Calculated properties

Task: estimate the GGA-PBEsol result for Pb3ZrTiRuO9 (Amm2) (biaxially strained by +2.4% in the (100) plane).
Answer: calculated bandgap energy 0.0 eV

Q: What does BEEF-vdW give for Rh4AuCd3 (P4/mmm) (keeping the Rh4AuIn3 lattice)?
A: The calculated bandgap energy is 0.0 eV.

Task: estimate the MS0 result for Zr3Ir2Cu (P4/mmm).
Answer: calculated bandgap energy 0.0 eV

Q: What does GGA-PBEsol give for a two-dimensional structure of ordered Sn0.5Ge0.5Sb2Se4?
A: The calculated bandgap energy is 0.0 eV.

Task: estimate the r²SCAN result for Ti2Nb2RuAl7 (Imm2).
Answer: calculated bandgap energy 0.0 eV

Q: What does PBEsol+D3(BJ) give for C4H4N8 (P21/c) (at 6 GPa)?
A: The calculated bandgap energy is 1.9 eV.

Q: What does r²SCAN give for ordered W0.75Mo0.25O3 (Pmm2)?
A: The calculated bandgap energy is 0.7 eV.

Task: estimate the HSE result for MoZrTi2O8 (P422).
Answer: calculated bandgap energy 1.8 eV

Task: estimate the DFT-LDA result for SrIn4Ge3 (P4/mmm).
Answer: calculated bandgap energy 0.0 eV

Task: estimate the GGA-PBEsol result for CeAu2Si2 (I4/mmm) (on the lattice of CeCu2Si2).
Answer: calculated bandgap energy 0.0 eV

Task: estimate the SOGGA result for LiCN (lithium cyanide) (Cc) (at a pressure of 0.5 GPa).
Answer: calculated bandgap energy 4.7 eV

Q: What does r²SCAN give for Tl2Te (thallous telluride) (P-3m1) (biaxially strained by +3% in the (0001) plane)?
A: The calculated bandgap energy is 0.5 eV.